amorphous SiO2 with 4.1 OH/nm², reaction [C6H5O3P]H* + Ru(EtCp)2 → [C6H5O3P]Ru(EtCp)* + EtCpH (Ru(EtCp)2 = bis(ethylcyclopentadienyl)ruthenium) at a full inhibitor layer of phenylphosphonic acid (bound by PhPO3H2 + OH* → PC6H6O3* + H2O; 3.4 per nm²), less one molecule per cell,, in-plane cell area 1.45 nm² / rev-vdW-DF2//r2SCAN+rVV10 (remark: not checked against measurements; one patch of a glass that a learned potential made; the slab has a lower form) / final-state energy with products adsorbed, relative to reactants at infinite separation: 0.48 eV
clean TiN(100), reaction 2 CH3SO3* → C2H6SO3* + SO3* at a full inhibitor layer of methanesulfonic acid (bound by MeSO3H → CH3SO3* + ½ H2; 5.6 per nm²), in-plane cell area 1.78 nm² / RPBE//r2SCAN+rVV10 (remark: r2SCAN+rVV10 missed its lab check on layers' densities and losses; other bonds change too; the products may lie far above their lowest places) / reaction energy ΔE, products in the adsorbed state: 1.99 eV
amorphous HfO2 with 6.7 OH/nm², reaction O-H* + Hf(MeCp)2Me2 → O-Hf(MeCp)2Me* + CH4 (Hf(MeCp)2Me2 = dimethylbis(methylcyclopentadienyl)hafnium) at a full inhibitor layer of acetylacetone (enol) (bound by Hacac + OH* → C5H7O2* + H2O; 3.3 per nm²), less one molecule per cell,, in-plane cell area 1.19 nm² / HSE06-D3(BJ)//r2SCAN+rVV10 (remark: not checked against measurements; a surface atom is drawn up, over an unknown barrier; one patch of a glass that a learned potential made) / final-state energy with products adsorbed, relative to reactants at infinite separation: -1.08 eV / reaction energy including product desorption, relative to the separated reactants: -0.97 eV
clean (0001) surface of ruthenium, reaction SiH2(NEt2)2 → C8H21N2Si* + H* (by C-H scission; SiH2(NEt2)2 = bis(diethylamino)silane) at a full inhibitor layer of butanethiol (bound by BuSH → C4H9S* + ½ H2; 5.7 per nm²), in-plane cell area 1.57 nm² / optB88-vdW//r2SCAN+rVV10 (remark: not checked against measurements; the inhibitors move aside, over an unknown barrier) / final-state energy with products adsorbed, relative to reactants at infinite separation: 2.07 eV
clean (111) surface of copper, reaction AlEt3 → AlEt2* + Et* (AlEt3 = triethylaluminium) at a full inhibitor layer of butanethiol (bound by BuSH → C4H9S* + ½ H2; 6.1 per nm²), in-plane cell area 1.48 nm² / optB88-vdW//r2SCAN+rVV10 (remark: not checked against measurements; a surface atom is drawn up, over an unknown barrier; includes a rearrangement of the surface; the inhibitors move aside, over an unknown barrier) / final-state energy with products adsorbed, relative to reactants at infinite separation: 1.09 eV
(2×1)-O/W(110) with 1/2 ML of O at 3-fold sites, reaction HfCl4 → HfCl3* + Cl* at a full inhibitor layer of aniline (bound by aniline → C6H6N* + ½ H2; 3.5 per nm²), in-plane cell area 1.70 nm² / r2SCAN+rVV10 (remark: not checked against measurements) / final-state energy with products adsorbed, relative to reactants at infinite separation: 0.45 eV
H-passivated Si(110) with a single H bonded to every outermost Si atom, reaction GeCl4 → GeCl3* + Cl* (opening one of the surface's Si-Si bonds), in-plane cell area 1.25 nm² / optB88-vdW//r2SCAN+rVV10 (remark: not checked against measurements) / final-state energy with products adsorbed, relative to reactants at infinite separation: 0.37 eV
(2×1)-O/Mo(110) with 1/2 ML of O at 3-fold sites, reaction Ru(tmm)(CO)3 → Ru(CO)3* + tmm* (Ru(tmm)(CO)3 = tricarbonyl(trimethylenemethane)ruthenium), in-plane cell area 1.12 nm² / RPBE//r2SCAN+rVV10 (remark: not checked against measurements) / reaction energy from the separated reactants to the adsorbed products, with the surface annealed: 1.48 eV
model of the native oxide film on cobalt, wurtzite CoO(0001) with bridging OH at a surface density of 5.7 nm⁻², reaction C4H9O3P* + H* → C4H10 + O3P* at a full inhibitor layer of butylphosphonic acid (bound by BuPO3H2 → PC4H10O3* + H*; 2.8 per nm²), in-plane cell area 1.40 nm² / optB88-vdW//r2SCAN+rVV10 (remark: r2SCAN+rVV10 missed its lab check on layers' densities and losses; a product that is written as adsorbed lies loose; other bonds change too; this method nearly closes the oxide's gap) / reaction energy ΔE, products in the adsorbed state: 1.23 eV / reaction energy ΔE, products fully separated: 1.87 eV / reaction energy for desorption of the gaseous product: 0.64 eV
β-Si3N4(0001) with 6.0 OH and 6.0 NH per nm², carrying the product of O-H* + Ru(cymene)(chd) → O-Ru(cymene)(chd·H)*, reaction Ru(cymene)(chd·H)* + H2 → RuH(cymene)(chd·H)* + H* (with that H on an atom that held the fragment), in-plane cell area 1.50 nm² / ωB97M-V//r2SCAN+rVV10 (remark: not checked against measurements; a product has no bond to the surface, and might desorb; other bonds change too; the slab has a lower form) / reaction energy from the separated reactants to the adsorbed products, with the surface annealed: -0.42 eV